crystal, system, theory, remark, result
fcc Rh Σ27 (1 -4 1)/(-11 -4 5) asymmetric grain boundary (θ = 35.4°) with interstitial C, "site ranked 67 of 129 from the most stable by a learned potential, 1.09 solute atoms per nm²", PBEsol + Landauer transport, the same calculation in r2SCAN missed its lab check on pure metals' clean boundaries, solute-induced increase in specific grain boundary resistance 0.009 fΩ m²; ASR (area-specific resistance) 0.465 fΩ m²; average reflection probability R for electrons incident from the (1 -4 1) grain 52.3 %; average reflection probability R for electrons incident from the (-11 -4 5) grain 51.9 %; G/A (Landauer) 1.120 ×10¹⁵ S/m²
B_Si substitutional defect at the (011) twin boundary of MnP-type NiSi, 1.51 solute atoms per nm², PBEsol + Landauer transport, the same calculation in r2SCAN missed its lab check on pure metals' clean boundaries; may not be converged, solute-induced increase in specific grain boundary resistance -0.010 fΩ m²; ASR (area-specific resistance) 1.77 fΩ m²; average electron reflection coefficient 50.2 %; G/A (Landauer) 0.2835 ×10¹⁵ S/m²